DFT (r2SCAN) predicts that half-Heusler ZrIrAs has a theoretical density of 10.35 g/cm³, a mean distance to the closest neighbouring atom of 2.653 angstrom, a lattice parameter a of 6.126 angstrom and an average distance from the As site to its 4 nearest neighbors of 2.653 angstrom. DFT (r2SCAN) gives InB6P7 [Imm2] a theoretical density of 3.573 g/cm³, a mean distance to the closest neighbouring atom of 2.011 angstrom, a lattice parameter a of 3.266 angstrom, a b lattice parameter of 23.96 angstrom, a c-axis lattice parameter of 4.709 angstrom and an average distance from the B site to its 4 nearest neighbors of 1.996 angstrom. DFT (r2SCAN) gives La2RhAu [R3m] a theoretical density of 8.600 g/cm³, a mean distance to the closest neighbouring atom of 2.962 angstrom, a lattice parameter a of 4.187 angstrom, a c-axis lattice parameter of 22.04 angstrom and an average distance from the Rh site to its 6 nearest neighbors of 2.895 angstrom. DFT-PBEsol predicts that monoclinic AuSn2 [C2/m] has a theoretical density of 10.36 g/cm³, a mean distance to the closest neighbouring atom of 2.852 angstrom, a lattice parameter a of 5.508 angstrom, a b lattice parameter of 10.73 angstrom, a c-axis lattice parameter of 5.217 angstrom and an angle between the a and c axes of the conventional cell of 115.5 °. Measurements on AuSn2 (Pbca) find a density of 10.168 g/cm³ (296.9 K, specific gravity of alloy at this composition).